Formula, System, Method, Remark, log10(R_Cu(111)/R_SiOCH) for uptake at 150 °C
"Cu(111) (bare) versus SiOCH, represented by methylated amorphous SiO₂ with 2.8 Si–CH₃ and 1.4 OH per nm²", "initial uptake of RuO4 after the inhibitor methanesulfonic acid (100 Pa; a layer with a one-molecule gap in each cell wherever it stays, which leaves SiOCH with none), 10 Pa precursor partial pressure", transition-state theory on optB88-vdW//r2SCAN+rVV10 (no better than guessing on published processes), "r2SCAN+rVV10 missed its lab check on sticking probabilities; first steps on ideal surfaces, not a film's selectivity; one patch of a glass that a learned potential made; the slab may have a lower form; this approach missed its lab check on selectivity; uptake on Cu(111) is rough; uptake on SiOCH may be too low", 12.0